Calculated properties

crystal & system & method & remark & highest hydrogen mode frequency, harmonic [cm-1] & Bader charge of H [e] \\
\hline
hydrogen interstitial (H_i) in amorphous In-Sb oxide with In:Sb = 5:1 & charge -1, with H bonded to In at 1.87 Å, In at 1.88 Å, In at 2.31 Å, and 2.35 Å from the nearest O & r2SCAN & a learned potential made the glass; this method's wavenumbers just missed their lab check & 1505 & -0.44 \\